compound, case, theory, remark, result
pair of neutral He and Hg atoms in vacuum, "lowest state found, head-on (180° c.m. scattering), c.m. energies", scalar-relativistic LDA, not checked against measurements, apsis of the collision at 1000 eV 0.3082 Å; apsis of the collision at 3000 eV 0.1874 Å
pair of neutral O and Hf atoms in vacuum, "lowest state found, head-on (180° c.m. scattering), c.m. energies", scalar-relativistic MP2, "not checked against measurements; lacks spin-orbit coupling, which matters here", apsis of the collision at 1 eV 1.286 Å; apsis of the collision at 3 eV 1.258 Å; apsis of the collision at 10 eV 1.183 Å; apsis of the collision at 30 eV 1.052 Å; apsis of the collision at 100 eV 0.856 Å
pair of neutral He and Sb atoms in vacuum, "lowest state found, head-on (180° c.m. scattering), c.m. energies", scalar-relativistic MP2, not checked against measurements, apsis of the collision at 1 eV 2.138 Å; apsis of the collision at 3 eV 1.652 Å; apsis of the collision at 10 eV 1.213 Å; apsis of the collision at 30 eV 0.948 Å; apsis of the collision at 100 eV 0.681 Å; apsis of the collision at 300 eV 0.461 Å
pair of neutral Co and Pt atoms in vacuum, "lowest state found, head-on (180° c.m. scattering), c.m. energies", scalar-relativistic ωB97M-V, "not checked against measurements; lacks spin-orbit coupling, which matters here", apsis of the collision at 1 eV 1.783 Å; apsis of the collision at 3 eV 1.697 Å; apsis of the collision at 10 eV 1.531 Å; apsis of the collision at 30 eV 1.326 Å; apsis of the collision at 100 eV 1.080 Å
pair of neutral He and O atoms in vacuum, "lowest state found, head-on (180° c.m. scattering), c.m. energies", scalar-relativistic PBE0, not checked against measurements, apsis of the collision at 1000 eV 0.1225 Å; apsis of the collision at 3000 eV 0.0556 Å
an isolated pair of neutral H and Ni atoms, "lowest electronic state found, head-on collision, by centre-of-mass energy", scalar-relativistic r2SCAN, not checked against measurements, apsis of the collision at 1000 eV 0.1566 Å; apsis of the collision at 3000 eV 0.0781 Å
pair of neutral S and Os atoms in vacuum, "lowest state found, head-on (180° c.m. scattering), c.m. energies", scalar-relativistic CCSD(T), not checked against measurements, apsis of the collision at 300 eV 0.821 Å; apsis of the collision at 1000 eV 0.586 Å; apsis of the collision at 3000 eV 0.414 Å
pair of neutral Al and Tl atoms in vacuum, "lowest state found, head-on (180° c.m. scattering), c.m. energies", scalar-relativistic CCSD(T), not checked against measurements, apsis of the collision at 300 eV 0.823 Å
pair of neutral Ti and Ba atoms in vacuum, "lowest state found, head-on (180° c.m. scattering), c.m. energies", scalar-relativistic MP2, "not checked against measurements; less sure, as one determinant describes the pair poorly", apsis of the collision at 10 eV 1.712 Å; apsis of the collision at 30 eV 1.447 Å
pair of neutral F and Cd atoms in vacuum, "lowest state found, head-on (180° c.m. scattering), c.m. energies", scalar-relativistic MP2, not checked against measurements, apsis of the collision at 1 eV 1.549 Å; apsis of the collision at 3 eV 1.482 Å; apsis of the collision at 10 eV 1.343 Å; apsis of the collision at 30 eV 1.160 Å; apsis of the collision at 100 eV 0.913 Å; apsis of the collision at 300 eV 0.687 Å
an isolated pair of neutral Sn and Te atoms, "lowest electronic state found, head-on collision, by centre-of-mass energy", scalar-relativistic ωB97M-V, not checked against measurements, apsis of the collision at 1000 eV 0.736 Å; apsis of the collision at 3000 eV 0.531 Å
pair of neutral Ar and W atoms in vacuum, "lowest state found, head-on (180° c.m. scattering), c.m. energies", scalar-relativistic LDA, "not checked against measurements; lacks spin-orbit coupling, which matters here", apsis of the collision at 1 eV 2.141 Å; apsis of the collision at 3 eV 1.876 Å; apsis of the collision at 10 eV 1.615 Å; apsis of the collision at 30 eV 1.362 Å; apsis of the collision at 100 eV 1.074 Å
pair of neutral Ni and Hg atoms in vacuum, "lowest state found, head-on (180° c.m. scattering), c.m. energies", scalar-relativistic PBE0, not checked against measurements, apsis of the collision at 1000 eV 0.661 Å; apsis of the collision at 3000 eV 0.4856 Å
an isolated pair of neutral In and W atoms, "lowest electronic state found, head-on collision, by centre-of-mass energy", scalar-relativistic ωB97M-V, "not checked against measurements; lacks spin-orbit coupling, which matters here", apsis of the collision at 1 eV 2.157 Å; apsis of the collision at 3 eV 2.035 Å; apsis of the collision at 10 eV 1.796 Å; apsis of the collision at 30 eV 1.531 Å; apsis of the collision at 100 eV 1.237 Å
pair of neutral Mo and Au atoms in vacuum, "lowest state found, head-on (180° c.m. scattering), c.m. energies", scalar-relativistic Hartree-Fock, not checked against measurements, apsis of the collision at 1000 eV 0.734 Å; apsis of the collision at 3000 eV 0.536 Å
pair of neutral Cl and Re atoms in vacuum, "lowest state found, head-on (180° c.m. scattering), c.m. energies", scalar-relativistic LDA, not checked against measurements, apsis of the collision at 300 eV 0.824 Å; apsis of the collision at 1000 eV 0.591 Å; apsis of the collision at 3000 eV 0.4185 Å
pair of neutral Li and Sc atoms in vacuum, "lowest state found, head-on (180° c.m. scattering), c.m. energies", scalar-relativistic ωB97M-V, not checked against measurements, apsis of the collision at 1000 eV 0.2513 Å; apsis of the collision at 3000 eV 0.1353 Å
pair of neutral K and Nb atoms in vacuum, "lowest state found, head-on (180° c.m. scattering), c.m. energies", scalar-relativistic PBE0, not checked against measurements, apsis of the collision at 1000 eV 0.561 Å; apsis of the collision at 3000 eV 0.3839 Å
pair of neutral Mg and Ar atoms in vacuum, "lowest state found, head-on (180° c.m. scattering), c.m. energies", scalar-relativistic r2SCAN, not checked against measurements, apsis of the collision at 1 eV 2.301 Å; apsis of the collision at 3 eV 1.885 Å; apsis of the collision at 10 eV 1.529 Å; apsis of the collision at 30 eV 1.234 Å; apsis of the collision at 100 eV 0.884 Å; apsis of the collision at 300 eV 0.620 Å
pair of neutral Sc and Lu atoms in vacuum, "lowest state found, head-on (180° c.m. scattering), c.m. energies", scalar-relativistic CCSD(T), not checked against measurements, apsis of the collision at 1000 eV 0.606 Å
pair of neutral He and As atoms in vacuum, "lowest state found, head-on (180° c.m. scattering), c.m. energies", scalar-relativistic CCSD(T), not checked against measurements, apsis of the collision at 1 eV 2.011 Å; apsis of the collision at 3 eV 1.484 Å; apsis of the collision at 10 eV 1.072 Å; apsis of the collision at 30 eV 0.829 Å; apsis of the collision at 100 eV 0.590 Å; apsis of the collision at 300 eV 0.3882 Å
pair of neutral Ru and Tl atoms in vacuum, "lowest state found, head-on (180° c.m. scattering), c.m. energies", scalar-relativistic MP2, "not checked against measurements; lacks spin-orbit coupling, which matters here; far from CCSD(T), as second order isn't enough", apsis of the collision at 3 eV 1.939 Å
an isolated pair of neutral Ne and Pb atoms, "lowest electronic state found, head-on collision, by centre-of-mass energy", scalar-relativistic CCSD(T), "not checked against measurements; lacks spin-orbit coupling, which matters here", apsis of the collision at 1 eV 2.114 Å; apsis of the collision at 3 eV 1.842 Å; apsis of the collision at 10 eV 1.548 Å; apsis of the collision at 30 eV 1.291 Å; apsis of the collision at 100 eV 1.021 Å
pair of neutral V and Rh atoms in vacuum, "lowest state found, head-on (180° c.m. scattering), c.m. energies", scalar-relativistic ωB97M-V, not checked against measurements, apsis of the collision at 1000 eV 0.595 Å; apsis of the collision at 3000 eV 0.4114 Å